formula; system; theory; remark; result
interstitial Ta in amorphous Ir45Ta55; relaxation started from the biggest holes in the network, averaged over sites; RPBE on r2SCAN geometries; "not checked against measurements; a learned potential made the glass; other atoms move most in some hops"; saddle-point solution energy of the lowest-barrier hop vs. bulk Ta 1.96 eV
interstitial Y in amorphous Cu50Zr50; relaxation started from the biggest holes in the network, averaged over sites; PBEsol on r2SCAN geometries; "not checked against measurements; a learned potential made the glass; some hops end in hardly any well"; saddle-point solution energy of the lowest-barrier hop vs. bulk Y 2.40 eV
interstitial Ru in amorphous Ta50N32O18; relaxation started from the biggest holes in the network, averaged over sites; DFT-r2SCAN; "this method missed its lab check; a learned potential made the glass; an estimate, as the glass settled further at some sites; other atoms move most in some hops; the glass settled further at some sites; single hops understate the barrier to diffusion"; saddle-point solution energy of the lowest-barrier hop vs. bulk Ru 2.39 eV
interstitial Mg in amorphous Ta4N5; relaxation started from the biggest holes in the network, averaged over sites; RPBE on r2SCAN geometries; "the same calculation in r2SCAN missed its lab check; a learned potential made the glass; the glass settled further at some sites; an estimate, as the glass settled further at some sites; other atoms move most in some hops; single hops understate the barrier to diffusion"; saddle-point solution energy of the lowest-barrier hop vs. bulk Mg 1.22 eV
an extra K atom in amorphous Ni55W45; relaxed from the largest voids, mean over sites; RPBE on r2SCAN geometries; "not checked against measurements; a learned potential made the glass; other atoms move most in some hops"; saddle-point solution energy of the lowest-barrier hop vs. bulk K 7.44 eV
interstitial Be in amorphous Ni60Nb40; relaxation started from the biggest holes in the network, averaged over sites; DFT-r2SCAN; "not checked against measurements; a learned potential made the glass; other atoms move most in some hops"; saddle-point solution energy of the lowest-barrier hop vs. bulk Be 0.78 eV
interstitial Bi in amorphous W2C; relaxation started from the biggest holes in the network, averaged over sites; PBEsol on r2SCAN geometries; "the same calculation in r2SCAN missed its lab check; a learned potential made the glass; an estimate, as the glass settled further at some sites; other atoms move most in some hops; single hops understate the barrier to diffusion"; saddle-point solution energy of the lowest-barrier hop vs. bulk Bi 5.94 eV
an extra Zn atom in amorphous NbN; relaxed from the largest voids, mean over sites; RPBE on r2SCAN geometries; "the same calculation in r2SCAN missed its lab check; a learned potential made the glass; other atoms move most in some hops; an estimate, as the glass settled further at some sites; single hops understate the barrier to diffusion"; saddle-point solution energy of the lowest-barrier hop vs. bulk Zn 2.64 eV
an extra Zn atom in amorphous Ru80P20; relaxed from the largest voids, mean over sites; DFT-r2SCAN; "not checked against measurements; a learned potential made the glass; some hops end in hardly any well"; saddle-point solution energy of the lowest-barrier hop vs. bulk Zn 1.78 eV
interstitial La in amorphous TiN; relaxation started from the biggest holes in the network, averaged over sites; PBEsol on r2SCAN geometries; "the same calculation in r2SCAN missed its lab check; a learned potential made the glass; an estimate, as the glass settled further at some sites; single hops understate the barrier to diffusion"; saddle-point solution energy of the lowest-barrier hop vs. bulk La 2.38 eV
interstitial Sn in amorphous Ta36Si14N50; relaxation started from the biggest holes in the network, averaged over sites; RPBE on r2SCAN geometries; "the same calculation in r2SCAN missed its lab check; a learned potential made the glass; other atoms move most in some hops; the glass settled further at some sites; an estimate, as the glass settled further at some sites; single hops understate the barrier to diffusion"; saddle-point solution energy of the lowest-barrier hop vs. bulk Sn 4.19 eV